First-principles data

1. CdTe, Te self-interstitial, charge 0, atom: Te with 1 Te at 2.75 Å and 2 Cd at 2.77 to 2.87 Å, part of the defect: r²SCAN QTAIM atomic charge of Te in the ground state -0.37 e, change in Te Bader charge relative to the perfect crystal 0.23 e